First-principles data

[r2SCAN+rVV10] As2Cs2PbS6 [P-3m1, no. 164]: interband absorption onset energy = 0.77 eV, solar absorptivity of the opaque material = 77 %, luminous transmittance of a 10 nm thick film = 74 %, width of the hyperbolic frequency range = 0.00 eV, mean imaginary dielectric constant ε₂ due to interband transitions at wavelengths of 800 to 2500 nm = 2.6
[r²SCAN] Au2Hf6Mn [Pmc2_1, no. 26]: magnetic moment per atom = 0.0 Bohr magnetons per atom
[r²SCAN] O6PtSbSr [P312, no. 149]: Vzz(Sr) = -5.76 ×10²¹ V/m², electric field gradient asymmetry η at the strontium nucleus = 0.00, Sr NQCC (absolute value) = 42.5 MHz, highest-frequency Sr NQR line = 7.08 MHz, Vzz(Sb) = 6.61 ×10²¹ V/m², electric field gradient asymmetry η at the antimony nucleus = 0.00
[r²SCAN] LaPdSn3 [Cmmm, no. 65]: ρλ along the worst axis = 83.5 ×10⁻¹⁶ Ω m²
[r²SCAN] Pr5NiPb3 [P63/mcm]: praseodymium 5d density of states at the Fermi energy per eV per praseodymium atom = 1.06, nickel 3d density of states at the Fermi energy per eV per nickel atom = 0.43, lead 6s density of states at the Fermi energy per eV per lead atom = 0.014, lead 6p density of states at the Fermi energy per eV per lead atom = 0.25
[r²SCAN] CaPdScO4 [C2/c] (remark: With all its spins parallel, the crystal lies 111 meV per spin above this order in r2SCAN, which is far more than in the model. So its spins don't follow the model, and none of these values can be relied on): mean Pd spin magnetic moment including the spin polarization it induces = 0.75 μ_B
[r²SCAN] PrIr3B2 [P6/mmm]: imaginary part of the interband dielectric function at 0.5 eV = 38, imaginary part of the interband dielectric function at 0.75 eV = 36, imaginary part of the interband dielectric function at 1 eV = 21, imaginary part of the interband dielectric function at 1.25 eV = 17, imaginary part of the interband dielectric function at 1.5 eV = 19, imaginary part of the interband dielectric function at 2 eV = 26
[r²SCAN] As2Bi2Pd7Sn [I4/mmm, no. 139]: As 4p PDOS per atom integrated over occupied states = 3.4, mean energy of the filled arsenic 4p states measured from the Fermi level = -3.76 eV
[r2SCAN+U] Ba2InMoO6 [I4/mmm, no. 139]: magnetic moment per atom = 0.0 Bohr magnetons per atom
[r2SCAN+rVV10] Bi14Br16Pd [P-1, no. 2]: band-gap shift per unit pressure = -62.2 meV/GPa, calculated dE_g/d ln V = 1.14 eV, calculated volume deformation potential of the minimum direct band gap = 1.21 eV, inverse volume compressibility = 18.3 GPa
[r²SCAN] Ca3N6Th2Zr [C2/m, no. 12]: energy separation ΔE to the next valence band = 0.00 eV
[r2SCAN+rVV10] CsO4OsRb [I-4, no. 82]: valence-band hole effective mass within the ab plane = 15 m0, c-axis hole effective mass = 29 m0
[r²SCAN] NdOPZn [R-3m, no. 166]: Bader partial charge averaged over Nd sites = 2.06 e, Bader partial charge averaged over Zn sites = 0.66 e, Bader partial charge averaged over P sites = -1.31 e, Bader partial charge averaged over O sites = -1.41 e
[r²SCAN] CrFe2 [I4/mmm, no. 139]: mean imaginary dielectric constant ε₂ due to interband transitions at wavelengths of 800 to 2500 nm = 36
[r²SCAN] KCuScS3 [P21/m]: Vzz(K) = -1.25 ×10²¹ V/m², electric field gradient asymmetry η at the potassium nucleus = 0.36, K NQCC (absolute value) = 1.83 MHz, highest-frequency K NQR line = 0.934 MHz, Vzz(Cu) = -6.33 ×10²¹ V/m², electric field gradient asymmetry η at the copper nucleus = 0.69
[r²SCAN] BiCu2F8Na [I422, no. 97]: CBM effective mass = 26.00 m0
[r2SCAN+rVV10] chlorogermane [Cmc2_1, no. 36]: first-neighbor distance r(Ge–H) = 1.51 Å, first-neighbor distance r(Ge–Cl) = 2.21 Å
[r²SCAN] CeCs4F12Na3 [Im-3m, no. 229]: formation energy from the elements = -3.1 eV per atom
[r2SCAN+rVV10] AlAs2Cs2Na [Ibam, no. 72]: Cs 5p PDOS per atom integrated over occupied states = 5.9, occupied Cs 5p band centre relative to the VBM = -9.53 eV, Al 3p PDOS per atom integrated over occupied states = 1.9, As 4s PDOS per atom integrated over occupied states = 1.6, occupied As 4s band centre relative to the VBM = -9.59 eV, As 4p PDOS per atom integrated over occupied states = 4.4
[r²SCAN] TlI-type silver chloride: conduction-band density-of-states effective mass = 0.28 m0, conduction band effective density of states Nc at 300 K = 3.8e+18 cm⁻³, gap to the next-higher conduction band = 2.55 eV, effective hole mass = 0.95 m0, m*_DOS,h = 2.7 m0, VB effective density of states at 300 K = 1.1e+20 cm⁻³
[r²SCAN] Ac4LiO8Pt [Cmmm, no. 65]: O 2p PDOS per atom integrated over occupied states = 4.7, occupied O 2p band centre relative to the VBM = -1.87 eV
[r2SCAN+rVV10] AgCl8Cu2Pu [P-1, no. 2]: formation energy from the elements = -1.3 eV per atom
[r²SCAN] AsS2Sc3 [P-3m1, no. 164]: volume-normalized absorption cross section of a small nanosphere in water (400–700 nm) = 19 μm²/μm³, volume-normalized absorption cross section of a small nanosphere in water (700–1350 nm) = 22 μm²/μm³
[r2SCAN+U] MgO12Sr4V3 [I4/mmm, no. 139]: volume per atom = 12 Å3/atom
[r²SCAN] In3PdPt2Zr3 [P-62m, no. 189]: density of states at the Fermi level = 0.28 per eV per atom
[r²SCAN] Cu3Rh4 [I4/mmm, no. 139]: Bader partial charge averaged over Rh sites = -0.09 e, Bader partial charge averaged over Cu sites = 0.12 e
[r2SCAN shifted to the HSE06 gap] Rb2TiSi6O15 [Cc]: long-wavelength refractive index = 1.60, electronic part of the relative permittivity (εel) = 2.56, optical constant n at 589 nm = 1.62, long-wavelength birefringence = 0.013, birefringence Δn at 589 nm = 0.015, Abbe value = 50
[r2SCAN+U] Ag2F9NiRb3 [P-3m1, no. 164]: calculated band gap = 0.0 eV
[r²SCAN] Ir2RuY5 [Pbam, no. 55]: Vzz(Ru) = -9.63 ×10²¹ V/m², electric field gradient asymmetry η at the ruthenium nucleus = 0.58, Ru NQCC (absolute value) = 107 MHz, highest-frequency Ru NQR line = 30.4 MHz
[r²SCAN] Mg3NSn [Pm-3m, no. 221]: first-neighbor distance r(Mg–N) = 2.18 Å, first-neighbor distance r(Mg–Sn) = 3.08 Å
[r2SCAN+rVV10] CaCl5LiNa2 [Cmc2_1, no. 36]: Bader partial charge averaged over Na sites = 0.90 e, Bader partial charge averaged over Li sites = 0.90 e, Bader partial charge averaged over Ca sites = 1.58 e, Bader partial charge averaged over Cl sites = -0.85 e
[r²SCAN] In4Mg2SnZr [I4/mmm, no. 139]: density of states at the Fermi level = 0.52 per eV per atom